rev-vdW-DF2 run on La2Zn2Al4SiGe [Amm2] finished: density of states within about 0.2 eV of the Fermi level = 0.496 states/eV per atom
r²SCAN run on CdZn5Se6 [R3m] (remark: without LO-TO splitting) finished: top optical phonon = 242 cm-1
GGA-PBEsol run on LaZr2Ga2 intermetallic [I4/mmm] finished: resistivity times mean free path, ρλ (along c) = 10.20 10⁻¹⁶ Ω m²
GGA-PBEsol run on ordered Sc0.2Ga0.8N [I4/m] finished: volume = 9.8 Å³/atom